Formula & Case & Functional & Remark & Result \\
\hline
unsupported (101) nanosheet comprising 8 cationic layers of t-Hf$_{0.5}$Zr$_{0.5}$O$_{2}$ (P42/nmc) & Miller indices referred to a 3.6 × 3.6 × 5.2 Å cell, alternating Hf and Zr planes, 4 O each replaced by 2 F per surface per 45 Å² cell & LDA on r²SCAN+rVV10 geometries & not checked against measurements & energy of the crystal that it was cut from relative to the bulk monoclinic (P21/c) phase 84.7 meV per cation \\
cobalt atom replacing rhodium at the Σ3 [1$\bar{1}$0](111) symmetric tilt grain boundary in RhAl of CsCl type & 1 solute atom per 0.61 nm² & DFT-PBEsol & not checked against measurements; the fracture surfaces are metastable & Rice-Wang change in the work of separation per solute atom (negative if embrittling) (solute at its most stable site on either fracture surface) 0.05 eV \\